zinc blende aluminum nitride; PBE+D3; highest phonon at Γ with LO-TO splitting: 889 cm⁻¹; LO phonon at Γ: 889 cm⁻¹ [measured: zone-centre LO phonon 902 cm⁻¹ (zincblende)]
corundum-type Mg4Ta2O9; r²SCAN+D3; highest phonon at Γ with LO-TO splitting: 825 cm⁻¹
cubic barium zirconate; r²SCAN+rVV10; highest phonon at Γ with LO-TO splitting: 704 cm⁻¹
cubic ZnCo2O4 (zinc cobaltite) in Fd-3m, No. 227; B3LYP; highest phonon at Γ with LO-TO splitting: 726 cm⁻¹
perovskite potassium cobalt fluoride in Pm-3m, No. 221; RPBE; highest phonon at Γ with LO-TO splitting: 419 cm⁻¹
rock salt europium selenide in Fm-3m, No. 225; HSEsol; highest phonon at Γ with LO-TO splitting: 178 cm⁻¹; LO phonon at Γ: 178 cm⁻¹ [measured: zone-centre LO phonon 182 cm⁻¹ (face centered cubic)]
YBCO (Ba2YCu3O7); LAK (remark: the same as without the splitting, since it is a metal in LAK); highest phonon at Γ with LO-TO splitting: 567 cm⁻¹
Cs2HfF6 in P-3m1; RPBE; highest phonon at Γ with LO-TO splitting: 539 cm⁻¹
cubic ZnCr2O4 (zinc chromite) in Fd-3m, No. 227; DFT-r2SCAN (remark: with HSE06's ε∞); highest phonon at Γ with LO-TO splitting: 716 cm⁻¹
LiF (lithium fluoride); DFT-HSE06; highest phonon at Γ with LO-TO splitting: 650 cm⁻¹; LO phonon at Γ: 650 cm⁻¹ [measured: zone-centre LO phonon 662 cm⁻¹ (cubic)]
monoclinic gallium telluride; PBE+D3; highest phonon at Γ with LO-TO splitting: 277 cm⁻¹
rock salt niobium carbide; revPBE (remark: the same as without the splitting, since it is a metal in revPBE); highest phonon at Γ with LO-TO splitting: 508 cm⁻¹